Computed values

Within PET-MAD-S 1.6 (machine-learned potential), CsRbLiInH₆ (No. 156) ((0001) biaxial strain, ε_∥ = +1.6%, ε_⊥ = 0) is found to have an energy relative to the unstrained structure of 1.185 meV/atom and an average in-plane normal stress (+ tensile, − compressive) of 0.663 GPa.